{"formula": "AuBiTe", "sg": "P213", "case": "(001) surface, 6.9 Å film", "xc": "HSE06", "calculated smallest direct gap [eV]": 0.902}
{"formula": "rhombohedral Ru3Ti2Sb2 (11-20)", "sg": "R3m, no. 160", "case": "4.4 Å thick film", "xc": "HSE06", "calculated smallest direct gap [eV]": 0.680}
{"formula": "hexagonal barium monoxide (BaO)", "sg": "P6_3/mmc, no. 194", "case": "(10-10) slab, 15.6 Å thick film", "experiment": "bulk BaO (NaCl type, Fm-3m): smallest direct gap = 3.98 eV (single crystal, 2 K, direct gap at X point)", "xc": "HSEsol", "calculated smallest direct gap [eV]": 2.825}
{"formula": "monoclinic Zn4CdMgO6 (1 0 0)", "sg": "C2/m, no. 12", "case": "6.5 Å thick film", "xc": "HSE06", "calculated smallest direct gap [eV]": 2.205}